Calculations on the N-Y pair (N_i–Y_Al) in wurtzite aluminum nitride in P63mc (charge +2, spin 1/2, about C1 symmetry, nucleus: N with 1 N at 1.19 Å, 2 Al at 1.96 to 2.00 Å and 1 Y at 2.42 Å, part of the defect, 1.19 Å from the atom with the most spin) with DD-PBE0 on HSE06 geometries yield a ¹⁴N isotropic hyperfine coupling constant of 1.46 MHz, a ¹⁴N anisotropic hyperfine constant b (A∥ = a + 2b) of 17.0 MHz, an e²Qq/h (¹⁴N) of 3.37 MHz and an integrated spin magnetization in the atom's Voronoi volume of 0.280 electrons.